Simulation summary

MgSn3 (Pm-3m) was studied in r²SCAN+rVV10, where its volume per atom equals 25.1 Å³/atom.
Bi8Cd16Sb7AsO48 (R3) was studied in r²SCANh, where its ΔEf equals -1.37 eV per atom.
Within r²SCAN, the (001) surface of CaYBiSe4 (P2/m) is found to have an E_surf of 0.49 J/m2.
Within r²SCAN+U, Ba2MnO6Ti (R-3m) is found to have a ΔEf of -2.96 eV per atom.